Crystal	Space group	System	Theory	Remark	Result
kesterite Cu₂ZnSnS₄	-	zinc-site ruthenium (Ru_Zn), 1 in 5	r²SCAN	-	total spin magnetic moment of the cell 2 Bohr magnetons; maximum atom-resolved spin moment 1.191 Bohr magnetons
indium aluminum arsenide In₃AlAs₄	Cm, #8	aluminum-site iron (Fe_Al) (site 2 of 2), 1 in 6	BEEF-vdW	-	total spin magnetic moment of the cell 5.002 Bohr magnetons; maximum atom-resolved spin moment 3.441 Bohr magnetons
indium antimonide InSb	P3m1, #156	indium-site selenium (Se_In), 1 in 18	CAM-B3LYP	-	total spin magnetic moment of the cell 1 Bohr magnetons; maximum atom-resolved spin moment 0.064 Bohr magnetons
BiIO4	Pca21	P substituting for O (site 2 of 4), 1 in 16	OFR2	-	total spin magnetic moment of the cell 1 Bohr magnetons; maximum atom-resolved spin moment 0.311 Bohr magnetons
LiB₆C	Amm2, #38	lithium-site beryllium (Be_Li), 1 in 8	LDA	doubtful	total spin magnetic moment of the cell 0.001 Bohr magnetons; maximum atom-resolved spin moment 0.000 Bohr magnetons
KNaMg2Bi2	P4mm	neutral Mg-on-Na antisite, 24-atom cell	r²SCAN	doubtful	total spin magnetic moment of the cell 0.111 Bohr magnetons; maximum atom-resolved spin moment 0.047 Bohr magnetons
bismuth gallium oxide BiGaO₃	P1̄, #2	neutral vacant bismuth site (Va_Bi), 30-atom cell	r2SCAN+D4	-	total spin magnetic moment of the cell 3 Bohr magnetons; maximum atom-resolved spin moment 0.809 Bohr magnetons
ZnGeO₃ ilmenite	-	zinc-site cobalt (Co_Zn), 1 in 8	r2SCAN+rVV10	-	total spin magnetic moment of the cell 3 Bohr magnetons; maximum atom-resolved spin moment 2.611 Bohr magnetons
LaMoO4F	C2/m	P substituting for O (site 1 of 3), 1 in 16	PBEsol+SOC	-	total spin magnetic moment of the cell 0.997 Bohr magnetons; maximum atom-resolved spin moment 0.337 Bohr magnetons; maximum magnitude of the site-projected orbital moment 0.005 Bohr magnetons
wolframite-type MgWO₄	P2/c, #13	tungsten-site arsenic (As_W), 1 in 8	r²SCAN	-	total spin magnetic moment of the cell 1 Bohr magnetons; maximum atom-resolved spin moment 0.361 Bohr magnetons
intermetallic FeGa₃	P4₂/mnm, #136	gallium-site magnesium (Mg_Ga) (3-fold site), 1 in 24	r²SCAN	doubtful	total spin magnetic moment of the cell 1 Bohr magnetons; maximum atom-resolved spin moment 1.041 Bohr magnetons
RaHfO3	Pm-3m	neutral Ra vacancy, 35-atom cell	GGA-PBEsol	-	total spin magnetic moment of the cell 2 Bohr magnetons; maximum atom-resolved spin moment 0.095 Bohr magnetons
GaAl2BAs4	R3m	neutral Al-on-As antisite (next to 1 Al and 3 B), 32-atom cell	GGA-PBEsol	doubtful: the moment doesn't fit the electron count, so bands are partly filled on this k-mesh	total spin magnetic moment of the cell 0.593 Bohr magnetons; maximum atom-resolved spin moment 0.042 Bohr magnetons
SiO₂	P1, #1	silicon-site antimony (Sb_Si) (site 1 of 4), 1 in 16	MS1	-	total spin magnetic moment of the cell 1 Bohr magnetons; maximum atom-resolved spin moment 0.230 Bohr magnetons
cristobalite-type GeO₂	P4₁2₁2, #92	germanium-site silver (Ag_Ge), 1 in 8	OFR2	-	total spin magnetic moment of the cell 1 Bohr magnetons; maximum atom-resolved spin moment 0.187 Bohr magnetons
tetragonal SrTiO₃	I4/mcm, #140	titanium-site cobalt (Co_Ti), 1 in 8	GGA-PBEsol	-	total spin magnetic moment of the cell 1 Bohr magnetons; maximum atom-resolved spin moment 0.714 Bohr magnetons
CsLiTeCl6	P312	neutral Cs interstitial, 27-atom cell	LAK	-	total spin magnetic moment of the cell 1 Bohr magnetons; maximum atom-resolved spin moment 0.148 Bohr magnetons
intermetallic MoCuAl₂	P4/mmm, #123	neutral vacant copper site (Va_Cu), 32-atom cell	r²SCAN	doubtful	total spin magnetic moment of the cell 4.43 Bohr magnetons
NaNiAsO₄	R3̄, #148	oxygen-site hydrogen (H_O) (3-fold site), 1 in 24	r2SCAN+rVV10	-	total spin magnetic moment of the cell 11 Bohr magnetons; maximum atom-resolved spin moment 1.687 Bohr magnetons
trirutile-type NiTa₂O₆	-	nickel-site magnesium (Mg_Ni), 1 in 4	r²SCAN	-	total spin magnetic moment of the cell 6 Bohr magnetons; maximum atom-resolved spin moment 1.691 Bohr magnetons
magnesium copper oxide Mg₄CuO₅	I4/mmm, #139	copper-site antimony (Sb_Cu), 1 in 5	HISS	-	total spin magnetic moment of the cell 1 Bohr magnetons; maximum atom-resolved spin moment 0.190 Bohr magnetons
vanadium chloride VCl₃	P3̄1m, #162	neutral copper at an interstitial site (Cuᵢ), 24-atom cell	LDA	-	total spin magnetic moment of the cell 13 Bohr magnetons; maximum atom-resolved spin moment 2.086 Bohr magnetons
Ga₃Al₃B₂P₈	R3m, #160	phosphorus-site selenium (Se_P) (site 1 of 8), 1 in 24	r²SCAN	doubtful: the k-mesh, or the interpolation on it, may be too coarse	total spin magnetic moment of the cell 0.250 Bohr magnetons; maximum atom-resolved spin moment 0.050 Bohr magnetons
magnesium indium chromium sulfide Mg₂InCr₃S₈	R3̄m, #166	sulfur-site phosphorus (P_S) (next to 3 Cr and 1 Mg), 1 in 16	LDA	not the ground state; doubtful	total spin magnetic moment of the cell 17 Bohr magnetons; maximum atom-resolved spin moment 3.227 Bohr magnetons